[hybrid DFT (HSE06)] Ag2 Bi1 Ga1 Se4 in I-4: lowest optical phonon frequency at Γ (imaginary shown as negative) = 23.45 cm⁻¹
[DFT (r2SCAN)] InGa3Al2Sb6 in P3m1: lowest optical phonon frequency at Γ (imaginary shown as negative) = 27.76 cm⁻¹, directionally averaged lattice thermal conductivity κ_L at room temperature = 15.75 W/m-K, κ_L perpendicular to c at room temperature = 18.75 W/m-K, direction-averaged lattice contribution to the thermal conductivity at room temperature with every element isotopically pure = 15.99 W/m-K
[hybrid DFT (HSE06)] Au1 Ta1 in P4/nmm, in the TaPt lattice: lowest optical phonon frequency at Γ (imaginary shown as negative) = 97.23 cm⁻¹
[DFT (r2SCAN)] B6PAs3Sb2 in P3m1: lowest optical phonon frequency at Γ (imaginary shown as negative) = 68.41 cm⁻¹, directionally averaged lattice thermal conductivity κ_L at room temperature = 231.1 W/m-K, κ_L perpendicular to c at room temperature = 310.3 W/m-K, direction-averaged lattice contribution to the thermal conductivity at room temperature with every element isotopically pure = 274.2 W/m-K
[PET-OMat-S (machine-learned potential)] Al3 Ir4 Ti1 in I4/mmm: lowest optical phonon frequency at Γ (imaginary shown as negative) = 79.25 cm⁻¹
[MACE-MPA-0+D3(BJ) (machine-learned potential)] Cu3 O2 Tl1 in P2: lowest optical phonon frequency at Γ (imaginary shown as negative) = 24.19 cm⁻¹
[DFT (r2SCAN)] Ca1 O2 Sr1 in P4/mmm: lowest optical phonon frequency at Γ (imaginary shown as negative) = 157.3 cm⁻¹, directionally averaged lattice thermal conductivity κ_L at room temperature = 8.339 W/m-K, κ_L perpendicular to c at room temperature = 8.615 W/m-K, lattice thermal conductivity in the c direction at room temperature = 7.785 W/m-K, direction-averaged lattice contribution to the thermal conductivity at room temperature with every element isotopically pure = 8.391 W/m-K
[PET-OMAD-S (machine-learned potential)] β-Bi2Ti4O11, +0.5% [010] uniaxial strain: lowest optical phonon frequency at Γ (imaginary shown as negative) = -32.98 cm⁻¹